First-principles data

Pt5SnSb (P4/mmm, no. 123), Bi substitutional on Sb (Bi_Sb), 1 of 4 replaced by DFT-PBEsol => near-Fermi-level density of states (DOS, window half-width ≈ 0.4 eV) 0.409 states/eV per atom
Ru2Co5, (0001) film, about 14 Å thick ({111} on the underlying cubic axes), with Ir for the outermost Ru by DFT-PBEsol => average distance from each atom to its closest neighbor 2.479 Å, z_max − z_min of the atomic positions 12.00 Å, nearest-neighbor distance between a substituted site and the rest of the film 2.557 Å
Rb2K2CdP2(11-20) slab (R-3m, no. 166), t_film = 14.5 Å by r2SCAN+D3(BJ) => EA 1.98 eV
ZrSe3 (P2_1/m, no. 11), Ir substitutional on Se (Ir_Se) (site 3 of 3), 1 of 24 replaced by DFT-PBEsol => near-Fermi-level density of states (DOS, window half-width ≈ 0.4 eV) 0.327 states/eV per atom
RbCdBiBrCl5 (P1) by PET-OMAD-S (machine-learned potential) => formation energy per atom -1.28 eV per atom
ZrTaW2C4(0 0 1) slab (P2_1/m, no. 11), t_film = 9.0 Å by DFT-HSE06 => near-Fermi-level density of states (DOS, window half-width ≈ 0.2 eV) 0.321 states/eV per atom
Ga4As3Sb (Pmm2, no. 25), neutral vacant As site (Va_As) (site 2 of 2), 32 atoms per supercell, pure elements as reference by MS0 (remark: doubtful: it includes the strain energy of another functional's geometry) => E_form 3.42 eV
BaMgAu2Ga (I-4m2, no. 119), Ag substitutional on Au (Ag_Au), 1 of 10 replaced by DFT-r2SCAN => cell length a 4.468 Å, lattice constant c 12.06 Å, average nearest-neighbor distance at the 5-coordinate dopant site 2.784 Å, ΔV/V (per-atom volumes) 0.324 %